Simulation summary

Task: estimate the PBEsol result for a neutral Au vacancy in Y3Au2 (P4/mbm) (30-atom cell, Au-rich).
Answer: formation enthalpy 2.5 eV

Task: estimate the PET-OMat-S+D3(BJ) (machine-learned potential) result for the neutral S_Mo defect in trigonal WMoSSe₃ (P3m1, #156) (24-atom supercell, elemental reference states).
Answer: formation enthalpy 5.3 eV

Q: What does PBEsol give for the neutral Ga_Al defect in rhombohedral ordered Ga₀.₅Al₀.₅N (R3̄m, #166) (32-atom supercell, elemental reference states)?
A: The formation enthalpy is 2.5 eV.

Task: estimate the PET-OMat-S (machine-learned potential) result for the neutral Vac_Nb defect in ilmenite-type LiNbO₃ (40-atom supercell, elemental reference states).
Answer: formation enthalpy 15.2 eV

Task: estimate the TPSS result for the neutral Ta_Hf defect in trigonal HfTa₂C₃ (P3̄m1, #164) (24-atom supercell, elemental reference states) (remark: doubtful: it includes the strain energy of another functional's geometry).
Answer: formation enthalpy 1.0 eV

Task: estimate the rev-vdW-DF2 result for a neutral W-on-Ti antisite in WTiSe2Te2 (P3m1) (24-atom cell, from the pure elements).
Answer: formation enthalpy 2.0 eV

Task: estimate the r2SCAN result for the neutral Vac_Al defect in monoclinic ordered Ga₁.₅Al₀.₅O₃ (Cm, #8) (40-atom supercell, elemental reference states) (remark: doubtful: it includes the strain energy of another functional's geometry).
Answer: formation enthalpy 13.0 eV

Task: estimate the LDA result for a neutral Zr interstitial in ZrO2 (Pbcn) (24-atom cell, Zr-rich) (remark: doubtful: it includes the strain energy of another functional's geometry).
Answer: formation enthalpy 1.9 eV

Q: What does MACE-MPA-0 (machine-learned potential) give for the neutral Vac_Cu defect in rhombohedral CuAl₇ (R3̄m, #166) (supercell of 32 atoms, under aluminum-rich conditions)?
A: The formation enthalpy is 0.6 eV.

Q: What does PBEsol give for the neutral Vac_Nb defect in hexagonal TaNb₂N₃ (P6̄m2, #187) (24-atom supercell at +1.5% equibiaxial strain parallel to (0001), pure elements as reservoirs)?
A: The formation enthalpy is 4.1 eV.

Task: estimate the PBEsol result for the neutral Si_Ni defect (site 2 of 3) in monoclinic PtNi₃Si₄ (Pm, #6) (32-atom supercell, elemental reference states).
Answer: formation enthalpy 2.7 eV

Q: What does SevenNet-l3i5+D3(BJ) (machine-learned potential) give for the neutral Vac_N defect (site 2 of 2) in monoclinic ZrTiN₂O (Cc, #9) (30-atom supercell, elemental reference states)?
A: The formation enthalpy is 3.2 eV.

Task: estimate the PBEsol result for the neutral Vac_Si defect (next to 1 Ge and 3 Si) in monoclinic ordered Ge₀.₄Si₀.₆ (Cm, #8) (supercell of 30 atoms, under silicon-rich conditions).
Answer: formation enthalpy 2.6 eV

Task: estimate the PBE+D3(BJ) result for the neutral Vac_S defect (site 3 of 3) in monoclinic TiS₃ (P2₁/m, #11) ((001) biaxial strain ε = -1%, 32-atom cell, Ti-rich limit).
Answer: formation enthalpy -0.9 eV

Task: estimate the PBEsol result for a neutral N vacancy (site 2 of 2) in β-Si3N4 (P63/m) (28-atom cell, Si-rich).
Answer: formation enthalpy 3.3 eV

Task: estimate the MACE-MPA-0 (machine-learned potential) result for the neutral Hᵢ defect in C40 MoSi₂ (supercell of 27 atoms, under silicon-rich conditions).
Answer: formation enthalpy 1.2 eV

Task: estimate the LAK result for a neutral Ru interstitial in Zr4Ru2N (Fd-3m) (28-atom cell, from the pure elements) (remark: doubtful: it includes the strain energy of another functional's geometry).
Answer: formation enthalpy 5.5 eV

Task: estimate the PBE result for the neutral Vac_N defect in zinc-blende InN (supercell of 32 atoms, under indium-rich conditions).
Answer: formation enthalpy 1.4 eV

Task: estimate the r2SCAN result for a neutral Ge vacancy (site 7 of 7) in Sn2SiGe7 (Cm) (30-atom cell, from the pure elements).
Answer: formation enthalpy 3.0 eV

Q: What does PET-OMat-S (machine-learned potential) give for the neutral Vac_Si defect in rhombohedral ordered Ge₁.₅Si₁.₅N₄ (R3, #146) (28-atom supercell, elemental reference states)?
A: The formation enthalpy is 9.7 eV.

Q: What does PET-OMAD-S (machine-learned potential) give for a neutral Ti vacancy (site 1 of 2) in HfZrTi4N6 (C2/m) (24-atom cell, from the pure elements)?
A: The formation enthalpy is 3.7 eV.

Q: What does MACE-MPA-0 (machine-learned potential) give for the neutral Vac_Mg defect in trigonal MgPbI₄ (P3̄m1, #164) (24-atom supercell, elemental reference states) (remark: doubtful: it includes the strain energy of another functional's geometry)?
A: The formation enthalpy is 4.5 eV.

Q: What does PBE give for the neutral Vac_O defect in tetragonal HfO₂ (P4₂/nmc, #137) ((001) biaxial strain ε = +2.25%, 24-atom cell, Hf-rich limit) (remark: doubtful: it includes the strain energy of another functional's geometry)?
A: The formation enthalpy is 0.8 eV.

Q: What does r2SCAN give for the neutral Si_W defect in monoclinic WNbSi₄ (C2/m, #12) (36-atom supercell, elemental reference states) (remark: doubtful: it includes the strain energy of another functional's geometry)?
A: The formation enthalpy is 4.0 eV.

Q: What does LDA give for a neutral Si vacancy in SnSiO4 (Cmmm) (24-atom cell, from the pure elements) (remark: doubtful: it includes the strain energy of another functional's geometry)?
A: The formation enthalpy is 14.1 eV.

Q: What does PBEsol give for a neutral Li-on-Ge antisite (4-fold site) in LiSr2Ge3 (Pnnm) (48-atom cell, from the pure elements)?
A: The formation enthalpy is 1.3 eV.

Q: What does PBE+D3(BJ) give for the neutral Vac_Sb defect (site 3 of 4) in triclinic ordered Sb₂Se₀.₅Te₂.₅ (P1, #1) (30-atom supercell, elemental reference states) (remark: doubtful)?
A: The formation enthalpy is 1.5 eV.

Task: estimate the LDA result for the neutral Vac_Ga defect in rhombohedral ordered Ga₀.₂Al₀.₈Sb (R3m, #160) (40-atom supercell, elemental reference states) (remark: doubtful: it includes the strain energy of another functional's geometry).
Answer: formation enthalpy 2.5 eV

Task: estimate the PBE result for the neutral Vac_Cu defect (site 1 of 2) in triclinic NaLiCu₂O₄ (P1̄, #2) (24-atom supercell, elemental reference states).
Answer: formation enthalpy 4.6 eV

Task: estimate the PET-MAD-S 1.6 (machine-learned potential) result for the neutral Se_Te defect (site 2 of 8) in a sheet of Bi₅SbSeTe₈ (30-atom supercell, elemental reference states).
Answer: formation enthalpy -0.1 eV

Q: What does r2SCAN give for a neutral Ti vacancy (site 2 of 3) in Ti3VSi2C2 (P3m1) (32-atom cell, from the pure elements) (remark: doubtful)?
A: The formation enthalpy is 5.0 eV.

Q: What does SCAN give for the neutral Mo_Ta defect in hexagonal MoTaTe₄ (P6̄m2, #187) (24-atom supercell, elemental reference states) (remark: doubtful: it includes the strain energy of another functional's geometry)?
A: The formation enthalpy is 0.0 eV.